First-principles data

Rb₂Ag₂TiSe₄ [C222]; r2SCAN+D3(BJ)-ATM; static dielectric constant ε0 8.9
MgZrPdGa [F4̄3m]; PET-OMat-S (machine-learned potential); average volume per atom 17.9 Å³/atom
Ir₃In₂Al [P4/mmm], under biaxial strain of +3.6% in the (001) plane; TM; average volume per atom 15.9 Å³/atom
Rh3Sn [Fmmm]; HSE06; electronic density of states near the Fermi level (within about 0.4 eV) 0.773 states/eV per atom
Ca2RhPdZn [Cm]; PBEsol; average volume per atom 20.1 Å³/atom
CaMg₅P₄ [P3̄m1]; PBEsol; Debye characteristic temperature from elastic data 472.7 K
AgZnAlSe₃ [Cm]; HSE06; calculated VBM–CBM gap 1.62 eV
ScAgS2 [P-421m]; LDA; bulk modulus B0 88 GPa
RuIn3 [P42/mnm]; PBEsol; lowest Γ-point phonon frequency excluding acoustic modes (imaginary reported as negative) 47.72 cm⁻¹
BaSbAs [P21/m]; r2SCAN; lattice parameter a 4.666 Å; lattice constant b 4.336 Å; c-axis lattice parameter 9.954 Å; density 5.624 g/cm³; nearest-neighbor distance averaged over all atoms 2.955 Å; β (conventional cell) 101.6 °
MgAg₂SiTe₄ [I4̄]; r2SCAN+rVV10; average volume per atom 30.7 Å³/atom
CdSbP [C2], uniaxial [100] strain of +1.5%; LDA; lowest Γ-point phonon frequency excluding acoustic modes (imaginary reported as negative) 46.71 cm⁻¹
VMoSi4C6 [P3m1]; r2SCAN; density 4.185 g/cm³; nearest-neighbor distance averaged over all atoms 1.901 Å; lattice parameter a 3.094 Å; c-axis lattice parameter 15.85 Å; avg. NN distance at the V site (4 neighbors) 1.957 Å
NbCu2 [I4/mmm]; TPSS (remark: doubtful: it includes the strain energy of another functional's geometry); formation energy from the elements 0.09 eV/atom
KNa₂P [Pmmn], under biaxial strain of +1.5% in the (001) plane; r2SCAN; calculated VBM–CBM gap 0.74 eV
Ti₂PtAu [Cmmm]; HSE06; calculated VBM–CBM gap 0.00 eV